## C5H12F5N2P (Cc)
r2SCAN+rVV10 results
formation energy: -0.79 eV/atom

## ZnAgY (C2/m)
DFT (r2SCAN) results
formation energy: -0.35 eV/atom